Pt3PdS8 (space group R-3m) by LDA -> calculated band-gap energy 0.5 eV
In2B2PAs3 (010) surface (space group Cm), 7.5 Å film by HSE12s -> calculated band-gap energy 0.8 eV
Pt2NiSi4 (space group R-3m), (11-20) surface, 9.4 Å film by HSE06 -> calculated band-gap energy 0.0 eV
ordered Hg0.25Zn0.75Se (11-20) surface (space group P3m1), 8.1 Å film by HISS -> calculated band-gap energy 2.7 eV
BaPdInSn2 (100) surface (space group I4mm), 9.7 Å film by HSE06 -> calculated band-gap energy 0.0 eV
ThCd2 (10-11) surface (space group P6/mmm), 13.3 Å film by r2SCAN -> calculated band-gap energy 0.0 eV
ordered YSc1.5Ga0.5N3 (100) surface (space group C2/m), 6.9 Å film by vdW-DF2 -> calculated band-gap energy 0.8 eV
NaHgF3 (11-20) surface (space group R3c), 11.7 Å film by MS0 -> calculated band-gap energy 2.2 eV